DFT results

According to r2SCAN+rVV10, the reaction SiH3(nBu) → SiH2(nBu)* + H* (with one of the surface's OH pulled off it and onto the Si in the product's settled form, so that the unit has no bond to the surface; SiH3(nBu) = butylsilane) on amorphous HfO2 with 6.7 OH per nm² (1.19 nm² cell) (remark: one patch of a glass that a learned potential made) has a partial charge of the reacting Hf atom at the transition state from Bader analysis of 2.66 e, a partial charge of the reacting O atom at the transition state from Bader analysis of -1.48 e, a partial charge of the reacting Si atom at the transition state from Bader analysis of 2.92 e and a partial charge of the reacting H atom at the transition state from Bader analysis of -0.59 e.